Ca$_{2}$Ta$_{2}$O$_{7}$ (space group Fd-3m), Ga$_{\mathrm{Ca}}$ center, on 1 of 8 sublattice sites | DFT (r2SCAN) | substitution energy 4.93 eV
La$_{3}$FeGa$_{3}$Ge$_{2}$ (space group P-62m) | r2SCAN+rVV10 | volume 21.7 Å³ per atom
MoN (space group P6$_{3}$/mmc), Fe$_{\mathrm{Mo}}$ center (site 2 of 2), on 1 of 16 sublattice sites | DFT-PBEsol | substitution energy 1.21 eV
FrLiWO4 (space group I-4), Ni substituting for Li, 1 in 4 | hybrid DFT (HSE06) | theoretical widest gap near the Fermi level 2.407 eV | theoretical gap between filled and empty levels 2.407 eV | net spin moment of the cell 1 μB | largest spin moment on one atom 0.960 μB